Task: estimate the r²SCAN result for O$_{4}$Pd$_{3}$Sr (#223).
Answer: bulk elastic modulus 174 GPa

Task: estimate the r²SCAN result for Ag$_{2}$CdSe$_{2}$SiTe$_{2}$ (#5).
Answer: bulk elastic modulus 46 GPa